{"formula": "monoclinic HfO2", "sg": "P21/c", "case": "Mo on Hf's site, net spin 2 μB at charge 0 and 3 μB at charge -1", "xc": "HISS", "remark": "the host also self-traps holes; such values missed their lab check", "vertical emission energy if radiative (hole capture at charge -1) [eV]": 3.01, "vertical photoionization energy (hole release from charge 0) [eV]": 5.94}